DFT results

Calculations on an La atom dissolved interstitially in amorphous MoN (geometry-optimized from the largest cavities, site average) with r²SCAN (remark: this method missed its lab check; a learned potential made the glass; an estimate, as the glass settled further at some sites; some hops end in hardly any well; single hops understate the barrier to diffusion) yield a solution energy at the transition state of the lowest-barrier hop (bulk La reference) of 0.64 eV.
Calculations on an Ti atom dissolved interstitially in amorphous W2C (geometry-optimized from the largest cavities, site average) with PBEsol on r2SCAN geometries (remark: the same calculation in r2SCAN missed its lab check; a learned potential made the glass; the glass settled further at some sites; other atoms move most in some hops; an estimate, as the glass settled further at some sites; some hops end in hardly any well; single hops understate the barrier to diffusion) yield a solution energy at the transition state of the lowest-barrier hop (bulk Ti reference) of 2.33 eV.
Calculations on an Rh atom dissolved interstitially in amorphous Ru46W28N26 (geometry-optimized from the largest cavities, site average) with PBEsol on r2SCAN geometries (remark: the same calculation in r2SCAN missed its lab check; a learned potential made the glass; the glass settled further at some sites; an estimate, as the glass settled further at some sites; single hops understate the barrier to diffusion) yield a solution energy at the transition state of the lowest-barrier hop (bulk Rh reference) of 1.83 eV.
Calculations on an extra Sb atom in amorphous Ta40W35Si25 (relaxed from the largest voids, mean over sites) with r²SCAN (remark: this method missed its lab check; a learned potential made the glass; an estimate, as the glass settled further at some sites; single hops understate the barrier to diffusion) yield a solution energy at the transition state of the lowest-barrier hop (bulk Sb reference) of 3.72 eV.